DFT results

Q: What does DFT (r2SCAN) give for Ca₂PdF₆ in Cmce?
A: The high-frequency dielectric constant ε_∞ is 2.53, the ionic dielectric constant is 4.14, the refractive index is 1.59, the double refraction is 0.049, the sub-bandgap reflectance is 0.052 and the electronic dipole polarizability is 9.76 Å³ per formula unit.